Computed values

hydrogen segregated at the Ru(0001)∥N-terminated WC-type TaN(0001) coincidence interface, energetically preferred interstitial site, solute coverage of one atom per 1.01 nm², surface unit cells matched 16:13, relative rotation 13.9°, 2.2% and 2.2% strain on TaN by r2SCAN (remark: not checked against measurements; an idealized interface, with no sites tried inside the TaN) -> segregation energy from an interstitial site in bulk Ru (negative if bound) 0.03 eV